DFT results

## KNaH2 (P4/mmm), (110) surface, 7.7 Å film
LDA results
slab thickness between the outermost nuclei: 5.509 Å
shortest interatomic distance: 2.295 Å

## MoW2S3Se3 (Cm, monoclinic)
PBE+D3(BJ) results
ΔH_f: -0.78 eV per atom

## Ge4H, two-dimensional crystal, with Br for the outermost H
HSE results
CBM depth below vacuum: 4.91 eV

## In3Te4 (Fd-3m), neutral C interstitial, 28-atom cell, In-rich
PBE+D3 results
remark: doubtful: it includes the strain energy of another functional's geometry
ΔE_f: 3.13 eV